Calculated properties

DFT-r2SCAN predicts that a (11-20) slab of MgHfAs₂ (R-3m, rhombohedral) (11.4 Å film) has a nearest-neighbor distance averaged over all atoms of 2.631 Å, a vertical distance between the film's topmost and bottommost nuclei of 10.04 Å and a shortest interatomic distance d_min of 2.556 Å.